Calculated properties

Be3MnTi4 (P4/mmm) by r2SCAN -> interband imaginary permittivity ε″ at 3 eV 24, interband imaginary permittivity ε″ at 5 eV 6.4
Zr3MgC (Cmcm) by r2SCAN -> interband imaginary permittivity ε″ at 0.5 eV 33, interband imaginary permittivity ε″ at 0.75 eV 37, interband imaginary permittivity ε″ at 1 eV 29, interband imaginary permittivity ε″ at 1.25 eV 24, interband imaginary permittivity ε″ at 1.5 eV 23, interband imaginary permittivity ε″ at 2 eV 13
Sc3LiI8 (R-3m) by r²SCAN+rVV10 -> mean net atomic charge of Li from Bader analysis 0.90 e, mean net atomic charge of Sc from Bader analysis 1.62 e, mean net atomic charge of I from Bader analysis -0.72 e
Ca6As2NS (P21/c) by r2SCAN -> density of states at the Fermi level 0.20 per eV per atom
Cr2Ti3Si3 (P63/mcm) by r2SCAN -> largest on-site spin moment (sphere-integrated) 1.24 μ_B, energy by which the best altermagnetic configuration is favored over the best non-altermagnetic one -18 meV per magnetic atom
Cu3Ir3S8 (R-3m) by r2SCAN -> atomic volume 17.0 Å^3/atom
Zr2LaNaO6 (Imm2) by HSE06 -> calculated VBM–CBM gap 5.27 eV
Sr3Cu3Zn2 (Cmcm) by r2SCAN -> L* 84, a* coordinate in CIELAB color space -1, b* 6, C*ab 6
FeAl5 (Pmma) by r2SCAN -> density of states at the Fermi level 0.31 per eV per atom
BiY3O6 (R-3) by r²SCAN + SOC -> energy separation of the spin-split valence bands 0.00 meV, valence-band spin-splitting constant 0.00 eV Å, conduction-band spin splitting Δc 0.00 meV, spin-splitting strength α in the conduction band 0.00 eV Å
Cr2Te2BrCl (Pmm2) by r²SCAN+rVV10 -> ρλ along the worst axis 968 ×10⁻¹⁶ Ω m², current spin polarisation P -7 %
ZnTeO4 (C2/c) by r²SCAN shifted to the HSE06 gap -> direct absorption edge (α = 1 μm⁻¹) 3.65 eV, calculated onset–gap separation (E_onset − E_gap) 0.19 eV, direct absorption edge (α = 10 μm⁻¹) 4.77 eV, α_dir(589 nm) 0.00 per μm, ideal PCE at 0.5 μm absorber thickness (direct transitions only) 0.8 %
Sn4CuNiCa2 (Amm2) by r2SCAN (remark: metallic, and in good metals electrons carry most of the heat) -> Pugh ratio (K/G) 2.43, longitudinal sound velocity vL 4.02 km/s, transverse wave speed cT 2.07 km/s, average sound velocity 2.32 km/s, Debye temperature TD 242 K, amorphous limit of the lattice thermal conductivity 0.56 W/m-K
In2Cu5Ni (P4/mmm) by r2SCAN -> nearest-neighbour spacing d(Cu–Cu) 2.67 Å, Cu–In nearest-neighbor distance 2.67 Å, Ni–In nearest-neighbor distance 2.67 Å
Rh2MnZr3 (Cmmm) by r2SCAN -> average spin moment per Mn atom including induced moments 2.38 μ_B
Sr2CoWO6 (P-1) by r²SCAN+U -> Co NQCC (absolute value) 103 MHz, highest zero-field quadrupole resonance frequency of the Co nuclei 22.0 MHz, tungsten electric field gradient (Vzz) 1.88 ×10²¹ V/m², asymmetry parameter of the electric field gradient at W 0.48
Ga2CuPtTi2 (P-6m2) by r2SCAN -> magnetization M 0.27 μ_B/atom
W3Te4 (R-3) by HSE06 -> calculated band gap with SOC 0.05 eV
ZrSe2 (I4/m) by r²SCAN+rVV10 -> 4d orbital population per Zr atom (occupied states) 2.7, 4p orbital population per Se atom (occupied states) 4.5, occupied Se 4p band center relative to the valence band maximum -2.31 eV
CaCuSn3 (Cmmm) by r2SCAN -> density of states at the Fermi level 0.30 per eV per atom
Ga5Rh2La5 (C2/m) by r2SCAN -> plasma energy ħω_p 2.44 eV, r.m.s. Fermi speed 2.63 ×10⁵ m/s, product of resistivity and mean free path 23.7 ×10⁻¹⁶ Ω m², lowest Drude plasma frequency 2.20 eV, ωp,max 2.58 eV, resistivity × MFP along the best axis 20.9 ×10⁻¹⁶ Ω m²
PtSe4 (P21/c) by r²SCAN+rVV10 -> Pt 5d partial density of states at the Fermi level per eV per Pt atom 0.25, Se 4p partial density of states at the Fermi level per eV per Se atom 0.18
P4O6S4 (I-4c2) by r²SCAN+rVV10 -> elastic shear modulus 6.5 GPa, Young's modulus of elasticity 16.1 GPa, Poisson's ratio 0.24, density 2.18 g/cm3, bulk modulus under hydrostatic loading 10.2 GPa, universal elastic anisotropy index 0.15
NbBa3O6 (P1) by r2SCAN -> avg. Bader vol. (Ba) 24.3 Å3, avg. Bader vol. (Nb) 9.1 Å3, avg. Bader vol. (O) 15.5 Å3
Ag4Cu2Y3 (C2/m) by r2SCAN -> elastic shear modulus 15.5 GPa, Young's modulus of elasticity 43.4 GPa, Poisson's ratio 0.40, density 7.36 g/cm3, bulk modulus under hydrostatic loading 66.1 GPa, universal elastic anisotropy index 1.9
AlNi2MgY8 (Imm2) by r2SCAN (remark: metallic, and in good metals electrons carry most of the heat) -> Pugh ratio (K/G) 2.33, longitudinal sound velocity vL 4.34 km/s, transverse wave speed cT 2.27 km/s, average sound velocity 2.54 km/s, Debye temperature TD 255 K, amorphous limit of the lattice thermal conductivity 0.56 W/m-K
GaLa2Te (Cmcm) by r²SCAN+rVV10 -> nearest-neighbour spacing d(Ga–Ga) 2.78 Å, La–Te nearest-neighbor distance 3.23 Å
Ni3Ba2 (P-3m1) by r²SCAN+rVV10 -> optical reflectivity R at 450 nm 48 %, optical reflectivity R at 550 nm 47 %, optical reflectivity R at 633 nm 47 %, optical reflectivity R at 650 nm 48 %
CaAl2Si3O10 (Cc) by r²SCAN shifted to the HSE06 gap -> direct absorption edge (α = 1 μm⁻¹) 7.19 eV, calculated onset–gap separation (E_onset − E_gap) 0.70 eV, direct absorption edge (α = 10 μm⁻¹) 8.36 eV, α_dir(589 nm) 0.00 per μm, ideal PCE at 0.5 μm absorber thickness (direct transitions only) 0.0 %
Ti4CSb (C2/c) by r2SCAN -> interband imaginary permittivity ε″ at 3 eV 14, interband imaginary permittivity ε″ at 5 eV 9.3
UFrCl6 (R-3m) by r²SCAN+U -> enthalpy of formation -2.04 eV atom⁻¹
NpCaNa2Br8 (P2/m), 237Np Mössbauer spectroscopy by r2SCAN -> Np Mössbauer isomer shift with respect to NpAl2 -1 mm/s